Simulation summary

Q: What does r2SCAN give for rutile MgF2 in P42/mnm?
A: The frequency of the highest polar LO mode is 623 cm⁻¹.